DFT results

TPSS run on ordered Mg0.5Zn0.5O (space group P4/mmm) (remark: doubtful: it includes the strain energy of another functional's geometry) finished: energy relative to the composition-weighted average of MgO and ZnO in their Fm-3m forms = -6.598 meV atom⁻¹
DFT-LDA run on MgZn3O4 (space group Pm-3m) finished: energy relative to the composition-weighted average of MgO and ZnO in their Fm-3m forms = -10.46 meV atom⁻¹